Computed values

formula	symmetry	case	theory	result
NaLiBa2As2	P-62m, #189	-	PET-OMat-S (machine-learned potential)	formation energy -0.89 eV per atom
TiW	Cmmm	+3.6% uniaxial strain along [001], other dimensions held	PET-MAD-S 1.6 (machine-learned potential)	energy relative to the unstrained cell 15.69 meV/atom; uniaxial stress, positive in tension 8.199 GPa
HfTi3	Imm2, #44	-1.2% [100] uniaxial strain	PBEsol	calculated band gap 0.00 eV
Sc3InN4	C2/m, #12	-	PBEsol	mean electron effective mass 0.48 electron masses